Calculated properties

WC gives a (110)-oriented surface of TaGaSrO5 (No. 15) (10.4 Å film) a calculated smallest direct gap of 3.641 eV.
HSE06+D3(BJ) predicts that a free-standing 2D crystal of CuSe2Cl (No. 14) (3 layers) has a calculated smallest direct gap of 1.710 eV and a hole mass (harmonic mean over directions) of 0.768 m_e. Experiment gives bulk CuSe2Cl (P21/c) an optical gap of 1.6 eV (single crystal, 298 K, spectral reflectance).